Computed values

r2SCAN gives Co2GeS4 (Pnma) a computed bandgap of 0.00 eV.

HSEsol predicts that RbK2Na6Sb3 (P-3m1) has a computed bandgap of 1.42 eV.

r2SCAN+rVV10 gives Y2Sc2ZrP3 (Imm2) a computed bandgap of 0.00 eV.

HSE06 predicts that BiBeRuO5 (P-1) has a computed bandgap of 0.80 eV.